ωB97M-V/SMD//B3LYP-D4 with no outer waters run on aqueous [RuF5(H2O)]⁻, octahedral, triplet finished: HOMO energy = -9.724 eV, LUMO energy (may be a diffuse state) = -1.337 eV, continuum solvation energy = -311.1 kJ/mol, dipole moment (about the center of mass) = 9.78 D
ωB97M-V/SMD//B3LYP-D4 with no outer waters run on [B(C2O4)(OH)2]⁻ anion in water, tetrahedral, singlet, ligand bound by 2 carboxyl O; ligand, in any protonation state: oxalate finished: HOMO energy = -10.337 eV, LUMO energy (may be a diffuse state) = 0.809 eV, continuum solvation energy = -250.0 kJ/mol, dipole moment (about the center of mass) = 6.16 D
ωB97M-V/SMD//B3LYP-D4 with no outer waters run on [Mn(C6H5N3)(H2O)5]²⁺ in aqueous solution, octahedral, sextet, ligand bound by 1 ring N, protonated at ring N; ligand, in any protonation state: benzotriazole finished: HOMO energy = -9.277 eV, LUMO energy (may be a diffuse state) = 0.200 eV, continuum solvation energy = -795.7 kJ/mol, dipole moment (about the center of mass) = 14.23 D
ωB97M-V/SMD//B3LYP-D4 with no outer waters run on neutral complex [NbOF(OH)2(H2O)2] in water, distorted octahedral, S = 0 finished: HOMO energy = -11.122 eV, LUMO energy (may be a diffuse state) = 0.624 eV, continuum solvation energy = -148.2 kJ/mol, dipole moment = 12.32 D
ωB97M-V/SMD//B3LYP-D4 with no outer waters run on [Fe(NH3)(H2O)5]³⁺ complex in water, oct., spin mult. 6 finished: HOMO energy = -12.102 eV, LUMO energy (may be a diffuse state) = -2.554 eV, continuum solvation energy = -1929.2 kJ/mol, dipole moment (about the center of mass) = 4.46 D
ωB97M-V/SMD//B3LYP-D4 with no outer waters run on aqueous [RuF6(H2O)], pentagonal bipyramidal, triplet finished: HOMO energy = -13.247 eV, LUMO energy (may be a diffuse state) = -4.518 eV, continuum solvation energy = -64.6 kJ/mol, dipole moment = 8.76 D
ωB97M-V/SMD//B3LYP-D4 with no outer waters run on neutral complex [MoO2(C6H7O7)(OH)] in water, distorted octahedral, singlet, ligand bound by 1 alcohol O and 2 carboxyl O, protonated at carboxyl O ×3; ligand, in any protonation state: citrate finished: HOMO energy = -10.664 eV, LUMO energy (may be a diffuse state) = 0.252 eV, continuum solvation energy = -171.7 kJ/mol, dipole moment = 16.69 D
ωB97M-V/SMD//B3LYP-D4 with no outer waters run on [Fe(C2H4NO2)(H2O)4]+ in water, octahedral, quintet, ligand bound by 1 amine N and 1 carboxyl O; ligand, in any protonation state: glycinate finished: HOMO energy = -8.550 eV, LUMO energy (may be a diffuse state) = 0.449 eV, continuum solvation energy = -471.1 kJ/mol, dipole moment (about the center of mass) = 23.27 D
ωB97M-V/SMD//B3LYP-D4 with no outer waters run on [VO2(H3SiO4)(OH)]⁻ anion in water, tetrahedral, singlet, ligand bound by 1 O, protonated at O ×3; ligand, in any protonation state: silicate finished: HOMO energy = -10.374 eV, LUMO energy (may be a diffuse state) = 0.655 eV, continuum solvation energy = -283.5 kJ/mol, dipole moment (about the center of mass) = 6.42 D
ωB97M-V/SMD//B3LYP-D4 with no outer waters run on [Au(C3H4N2)(OH)(H2O)2]²⁺ in aqueous solution, square planar, singlet, ligand bound by 1 ring N, protonated at ring N; ligand, in any protonation state: pyrazole finished: HOMO energy = -10.406 eV, LUMO energy (may be a diffuse state) = -1.810 eV, continuum solvation energy = -903.8 kJ/mol, dipole moment (about the center of mass) = 7.03 D
ωB97M-V/SMD//B3LYP-D4 with no outer waters run on neutral complex [Ni(C2H6O7P2)(H2O)4] in water, octahedral, triplet, ligand bound by 2 phosphoryl O, protonated at alcohol O and phosphoryl O ×2; ligand, in any protonation state: 1-hydroxyethane-1,1-diphosphonate finished: HOMO energy = -9.734 eV, LUMO energy (may be a diffuse state) = 0.572 eV, continuum solvation energy = -216.5 kJ/mol, dipole moment = 15.16 D
ωB97M-V/SMD//B3LYP-D4 with no outer waters run on neutral complex [Cu(OH)3(H2O)] in water, square planar, spin multiplicity 1 finished: HOMO energy = -10.681 eV, LUMO energy (may be a diffuse state) = -1.955 eV, continuum solvation energy = -95.6 kJ/mol, dipole moment = 4.00 D
ωB97M-V/SMD//B3LYP-D4 with no outer waters run on neutral complex [Sb(H2PO4)(OH)2(H2O)2] in water, roughly square pyramidal, singlet, ligand bound by 1 phosphoryl O, protonated at phosphoryl O ×2; ligand, in any protonation state: phosphate finished: HOMO energy = -10.172 eV, LUMO energy (may be a diffuse state) = 0.688 eV, continuum solvation energy = -233.8 kJ/mol, dipole moment = 23.83 D
ωB97M-V/SMD//B3LYP-D4 with no outer waters run on neutral complex [CrCl2(OH)(H2O)3] in water, geometry: octahedral, multiplicity: 4 finished: HOMO energy = -9.895 eV, LUMO energy (may be a diffuse state) = 0.029 eV, continuum solvation energy = -155.6 kJ/mol, dipole moment = 8.97 D
ωB97M-V/SMD//B3LYP-D4 with no outer waters run on [In(C5H10NO2S)(H2O)4]²⁺ in aqueous solution, pentagonal bipyramidal, singlet, ligand bound by 1 amine N, 1 carboxyl O and 1 thioether S; ligand, in any protonation state: L-methioninate finished: HOMO energy = -9.940 eV, LUMO energy (may be a diffuse state) = 0.013 eV, continuum solvation energy = -950.0 kJ/mol, dipole moment (about the center of mass) = 19.74 D
ωB97M-V/SMD//B3LYP-D4 with no outer waters run on neutral complex [Cu(C5H8NO2)(H2O)] in water, distorted T-shaped, singlet, ligand bound by 1 amine N and 1 carboxyl O; ligand, in any protonation state: L-prolinate finished: HOMO energy = -8.270 eV, LUMO energy (may be a diffuse state) = 0.630 eV, continuum solvation energy = -148.8 kJ/mol, dipole moment = 15.16 D